Computed values

1. tetragonal K₂CoPdF₆ (space group P4/mmm): r2SCAN+U mean atomic volume 14.5 Å^3/atom
2. monoclinic Na₂MnCl₆ (space group P2₁/c): r2SCAN+U transport spin polarization for the optimal current direction 0.0 %, largest altermagnetic band splitting 0.00 eV, avg. altermagnetic splitting ΔE_avg 0.000 eV, energy by which the lowest altermagnetic ordering is favored over its best non-AM competitor -2.8 meV per magnetic atom
3. cubic MgPt₂Bi (space group Fm-3m): DFT (r2SCAN) G 15 GPa, elastic modulus 45 GPa
4. tetragonal CaFeSi (space group P4/nmm): DFT (r2SCAN) net spin moment 0.00 μB/atom
5. monoclinic LuSc₂Hf₆ (space group Cm): DFT (r2SCAN) formation energy 0.03 eV per atom
6. tetragonal Zr₂O(PO₄)₂ (zirconium oxide phosphate) (space group I4/m): DFT (r2SCAN) net spin moment 0.00 μB/atom
7. trigonal Nd₂TeS₂ (space group P-3m1): DFT (r2SCAN) (remark: 4f levels left out) calculated VBM–CBM gap 1.90 eV
8. tetragonal MnIrPtZn (space group P4mm): DFT (r2SCAN) net spin moment 0.00 μB/atom
9. monoclinic VF₄ (vanadium tetrafluoride) (space group P2₁/c): r2SCANh calculated direct band gap 3.08 eV, mass per unit volume 3.30 g/cm3; vs observed: density 3.15 g/cm³ (293 K, pyknometry)
10. cubic Cu₃Fe₄ScO₁₂ (space group Im-3): r2SCAN+U net spin moment 0.00 μB/atom
11. orthorhombic BaGdMoO₄ (space group Cmcm): r2SCAN+U largest local moment 6.82 Bohr magnetons, magnetization 0.00 T, FM stabilisation energy against the most favourable competing order -119.9 meV per magnetic atom
12. Co(OH)3 (space group Cm): r2SCAN+U+rVV10 formation energy -1.13 eV per atom; vs observed: Co(OH)3 (phase not stated): formation enthalpy -739 kJ/mol (298 K)